| Compound | Space group | Method | Remark | Heat of formation [eV per atom] |
|---|---|---|---|---|
| V₅Pd | C2/m, #12 | MS-PBEl | doubtful: it includes the strain energy of another functional's geometry | -0.16 |